Calculated properties

| formula | space group | case | method | result |
|---|---|---|---|---|
| ZnInSn | P-1, no. 2 | - | DFT (r2SCAN) | volume-normalized absorption cross section of a small nanosphere in water (400–700 nm) 5.0 μm²/μm³; volume-normalized absorption cross section of a small nanosphere in water (700–1350 nm) 1.5 μm²/μm³ |
| YbNi4Au | F-43m, no. 216 | - | DFT (r2SCAN) | R at λ = 450 nm 60 %; R at λ = 550 nm 64 %; R at λ = 633 nm 65 %; R at λ = 650 nm 66 % |
| Hf4AuZn3 | Pmm2, no. 25 | - | DFT (r2SCAN) | R at λ = 450 nm 42 %; R at λ = 550 nm 44 %; R at λ = 633 nm 52 %; R at λ = 650 nm 53 % |
| Au8AlSn2 | C2/m | - | DFT (r2SCAN) | N(EF) 0.35 per eV per atom |
| CaCuO2 | Cmcm, no. 63 | - | r2SCAN+U | volume per atom 12.5 Å3/atom |
| Sr2ZnNpO6 | C2/m, no. 12 | - | r2SCAN shifted to the HSE06 gap | photon energy hν at the 1 per micron onset of direct absorption 4.17 eV; calculated optical absorption onset relative to Eg 0.40 eV; photon energy hν at the 10 per micron onset of direct absorption 4.57 eV; α_direct at λ = 589 nm 0.00 per μm; theoretical maximum power conversion efficiency of a 0.5 μm thick solar cell from direct absorption 0.0 % |
| FeCuAl2 | Fm-3m, no. 225 | - | DFT (r2SCAN) | elastic constant C11 203 GPa; elastic constant C12 106 GPa; elastic constant C44 121 GPa |
| Ti4Ta2WMo2 | P-1, no. 2 | - | DFT (r2SCAN) | E_f -0.06 eV/atom |
| Y2NiIrSi4 | Amm2 | - | DFT (r2SCAN) | resistivity–mean free path product along the worst axis 43.8 ×10⁻¹⁶ Ω m² |
| Ca2Ir3CuGe4 | P-4m2, no. 115 | - | DFT (r2SCAN) | CIE L* 80; CIE a* 7; CIELAB yellow-blue coordinate b* 10; chroma (C*ab) 12 |
| USn4Se7 | Cm, no. 8 | Sn-119 Mossbauer data | r2SCAN+rVV10 | site-averaged isomer shift δIS (CaSnO3 or SnO2 reference) 3.14 mm/s |
| Eu2ZnNiO6 | P21/c | - | r2SCAN+U | E_f -2.22 eV/atom |
| Sr2MgCu4Ga3 | P-4m2, no. 115 | - | DFT (r2SCAN) | Im ε_inter at ħω = 3 eV 5.9; Im ε_inter at ħω = 5 eV 4.4 |
| FrK2At3 | P-3m1 | - | r2SCAN+rVV10 shifted to the HSE06 gap | photon energy hν at the 1 per micron onset of direct absorption 3.81 eV; calculated optical absorption onset relative to Eg 0.04 eV; photon energy hν at the 10 per micron onset of direct absorption 4.82 eV; α_direct at λ = 589 nm 0.00 per μm; theoretical maximum power conversion efficiency of a 0.5 μm thick solar cell from direct absorption 0.2 % |
| CrVS3 | R-3, no. 148 | - | DFT (r2SCAN) | basal-plane hole effective mass 2.7 m_e; effective mass of holes in the c direction 1.3 m_e |
| Na4Sc3NpS8 | R-3m, no. 166 | - | DFT (r2SCAN) | volume per atom 21.1 Å3/atom |
| SrCaCu2F8 | I-4, no. 82 | - | hybrid DFT (HSE06) | maximum absolute local magnetic moment on Cu (atomic-sphere integration) 0.82 Bohr magnetons |
| Y6IrZn5 | Cmmm, no. 65 | - | DFT (r2SCAN) | Im ε_inter at ħω = 0.5 eV 58; Im ε_inter at ħω = 0.75 eV 33; Im ε_inter at ħω = 1 eV 22; Im ε_inter at ħω = 1.25 eV 21; Im ε_inter at ħω = 1.5 eV 19; Im ε_inter at ħω = 2 eV 15 |
| CrI2Cl | C2/m | - | r2SCAN+U+rVV10 shifted to the HSE06 gap | long-wavelength refractive index 2.34; high-frequency dielectric constant ε∞ 5.48; real part of the complex refractive index at 589 nm 2.73; static electronic birefringence 0.303; optical anisotropy Δn (589 nm) 0.588; photon energy hν at the 1 per micron onset of direct absorption 2.21 eV |
| CaAl12 | I4/mmm, no. 139 | - | DFT (r2SCAN) | R at λ = 450 nm 86 %; R at λ = 550 nm 86 %; R at λ = 633 nm 85 %; R at λ = 650 nm 85 % |
| CsReO2Cl4 | P21/c, no. 14 | - | hybrid DFT (HSE06) | calculated Eg 2.66 eV |
| Cs3Ru2Cl9 | P63/mmc, no. 194 | - | r2SCAN+rVV10 | basal-plane hole effective mass 12 m_e; effective mass of holes in the c direction 12 m_e |
| KInH | R-3m, no. 166 | - | r2SCAN+rVV10 | mean K Bader volume 23.4 Å3; mean In Bader volume 33.8 Å3; mean H Bader volume 16.2 Å3 |
| copper(I) bromide-IV | - | - | r2SCAN+rVV10 shifted to the HSE06 gap | calculated optical absorption onset relative to Eg 0.03 eV; photon energy hν at the 10 per micron onset of direct absorption 4.41 eV; α_direct at λ = 589 nm 0.00 per μm; theoretical maximum power conversion efficiency of a 0.5 μm thick solar cell from direct absorption 10.5 % |